First-principles data

Q: What does r²SCAN+rVV10//rev-vdW-DF2 give for the reaction Ta(NH)F4* → Ta(HF)NF3* on N-terminated ε-TaN(10-11) (remark: this method puts whole depositions too far uphill)?
A: The reaction energy (each species adsorbed separately) is 1.35 eV.

Task: estimate the DFT-HSE06 result for oxygen vacancy (V_O) in amorphous InGaZnO4 quenched at 3 K/ps (mean over 6 sites with 1 In + 1 Ga + 2 Zn around the O site, Fermi level at the conduction band minimum, against ½O2) (remark: a learned potential made the glass; not checked against measurements).
Answer: formation energy (charge +2) 3.52 eV

Task: estimate the RPBE result for an Ga3≡N• dangling bond near the Si3N4/polar GaN interfaces (0.8 Å into the GaN from interface 2, the N face, (000-1), of GaN against Si3N4, total charge 0, reaction: N-H + H′2 → N-H′ + HH′) (remark: one path at one site in one model; an end point may not be fully relaxed; the path dips below its start; not checked against measurements).
Answer: reaction energy (final less initial state) 0.00 eV

Task: estimate the r²SCAN+rVV10 result for In,Nb-codoped polar orthorhombic ZrO2 (Pca2₁) with 6.25% In and 6.25% Nb on the cation sites (stress-free, one Zr28In2Nb2O64 SQS, monodomain, 1 = long axis, 3 = polarization direction with fluorite as the nonpolar reference) (remark: not checked against measurements).
Answer: piezoelectric constant e33 -1.72 C/m², piezoelectric constant e31 -2.09 C/m², piezoelectric constant e32 -1.95 C/m², piezoelectric constant e15 -0.29 C/m² and piezoelectric constant e24 0.75 C/m²

Task: estimate the HSE06-D3(BJ)//r²SCAN+rVV10 with a CCSD(T) cluster correction result for the reaction H2O(g) → OH* + H* (dissociative adsorption) at the two atoms of one dimer (bare Si and bare Si) on otherwise Cl-covered Si(001)-2×1 (2.36 nm² cell) (remark: not checked against measurements).
Answer: adsorption energy before reaction (negative if bound) -1.11 eV and reaction energy (from the separated reactants to the product) -2.85 eV

Task: estimate the ωB97M-V/SMD//B3LYP-D4 with no outer waters result for the aqueous conversion of [Ta(OH)3(H2O)3]²⁺ (distorted octahedral, singlet) to [Ta(OH)3(H2O)4]²⁺ (pentagonal bipyramidal, singlet) (balanced with H2O(l)) (remark: not checked against measurements).
Answer: standard Gibbs energy change at 25 °C 15.2 kJ/mol

Task: estimate the optB86b-vdW on r²SCAN geometries result for Ru diffusing by the vacancy mechanism in ZrN (Fm-3m) (occupying the N lattice site, associated with a missing N atom) (remark: not checked against measurements).
Answer: solute-vacancy binding energy (positive if they attract) 0.02 eV

Task: estimate the DD-RSH-CAM result for the point defect Fe_i in GaN (remark: a lower state may be missing; less sure for a partly filled d or f shell; this method missed its lab check).
Answer: transition level above valence band (+3/+2) 0.74 eV, transition level below conduction band (+3/+2) 2.90 eV, transition level above valence band (+2/+1) 2.70 eV and transition level below conduction band (+2/+1) 0.93 eV

Task: estimate the r²SCAN+rVV10 result for the etch step (*CH2)(*O)2SiF + HF(g) + NH3(g) → (*CH2)(*O)SiF2 + *OH + NH3(g) (HF breaking the Si-O back bond, with NH3 as the proton's relay; CH2 in place of one of the site's O neighbours) on hydroxylated α-cristobalite SiO2(101) (4.9 OH/nm², single silanols) (cell area 1.63 nm²).
Answer: zero-point correction to the transition-state energy (relative to the separated reactants) 0.20 eV and zero-point correction to the reaction energy (from the separated reactants to the separated products) 0.11 eV

Q: What does DFT (LDA) give for rutile TiO2 with 1 Al for Ti and 1 interstitial H in 8 formula units (lowest arrangement found, (001) film at -2% biaxial strain, space group P1, the ideal rutile cell's axes a ≤ b, single domain at 0 K and fixed strain) (remark: the same calculation in r2SCAN+rVV10 missed its lab check; undoped rutile TiO2 comes out much too soft)?
A: The mean static permittivity is 90.1, the static permittivity normal to the film is 101, the static permittivity along a is 71.0, the static permittivity along b is 98.2 and the static permittivity along c is 101.

Task: estimate the PBE0-D3(BJ) result for the gas-phase reaction SiH3CH2CHCH2 → CH3CHCH2 + SiH2 (remark: the same calculation in ωB97M-V missed its lab check on main-group barriers).
Answer: activation enthalpy at 298 K (one step) 268.7 kJ/mol and activation entropy at 298 K and 1 bar (one step) 3 J/(mol K)

Q: What does r²SCAN on HSE06 geometries give for V_O–V_O in baddeleyite-type HfO2 (charge -1, spin 1/2, on the O site with 4 Hf at a mean 2.20 Å and the O site with 4 Hf at a mean 2.20 Å, about Ci symmetry, nucleus: Hf with 7 O at 2.04 to 2.24 Å, 4.05 Å from the atom with the most spin, mean of 2 alike)?
A: The net spin on the atom (in its Voronoi cell) is 0.002 electrons.

Q: What does harmonic transition-state theory on RPBE//rev-vdW-DF2 give for Al(acac)* → Al* + acac* on the Mo(321) surface (acac: acetylacetonate) (remark: the saddle has no imaginary mode on a rigid slab; DFT didn't follow the whole path)?
A: The log10 of the forward rate constant in s⁻¹ (200 °C) is -0.2, the log10 of the forward rate constant in s⁻¹ (300 °C) is 2.0, the log10 of the forward rate constant in s⁻¹ (400 °C) is 3.6 and the log10 of the backward rate constant in s⁻¹ (300 °C, per site at unit coverages) is 3.4.

Q: What does rev-vdW-DF2//PBE0-D3(BJ) give for the gas-phase reaction AlF3 → AlF2 + F (remark: not checked against measurements)?
A: The reaction enthalpy at 298 K is 640.5 kJ/mol.

Q: What does DD-r²SCAN give for C_Si–P_Si in beta-Si3N4 (P63/m) (lowest formation energy configuration for each q) (remark: not checked against measurements)?
A: The relaxation volume (charge 0) is -7.3 Å³.

Q: What does HSE06 on r²SCAN geometries give for an O atom (bonded to 3 In at 2.02 to 2.18 Å) in amorphous 10:1:1 indium-gallium-zinc oxide (quenched structure 3, no defects) (remark: such values missed their lab check; a learned potential made the glass)?
A: The quadrupole coupling C_Q of ¹⁷O is 5.78 MHz.